Simulation summary

r²SCAN predicts that triclinic Li2Mg5Ni3O10 (space group P-1) has a bulk modulus of 162 GPa.
GGA-PBE predicts that tetragonal WO3 (space group P4/ncc) has a magnetic moment of 0.0 μB/atom.
r²SCAN+U predicts that orthorhombic CaFeCrO4 (space group Pnma) has a largest atomic moment of 3.96 μB, a magnetisation of 0.32 T and a lead of parallel spins over the best other order of -47 meV per magnetic atom.
r²SCAN predicts that orthorhombic K2FeN2 (space group Ibam) has a density of 3.18 g/cm³ and a cohesive energy of 3.30 eV/atom.